- isolated slab with 6 metal-atom layers built from bulk P21/c ZrO₂ in the (001) orientation, HCl adsorbed on both faces, 1 per 27 Å² on each: r2SCAN on r2SCAN+rVV10 geometries (remark: not checked against measurements; sensitive to the arrangement of H) absolute electrostatic potential energy difference between the vacuum regions on either side of the slab 0.04 eV
- freestanding (100)-oriented tetragonal HfO₂ (P42/nmc) thin film with a thickness of 8 cation layers, orientation given for a 3.6 × 3.6 × 5.2 Å bulk cell, each surface carrying 2 adsorbed H₂O per 37 Å²: PBEsol on r2SCAN+rVV10 geometries (remark: not checked against measurements; sensitive to the arrangement of H) absolute electrostatic potential energy difference between the vacuum regions on either side of the slab 0.01 eV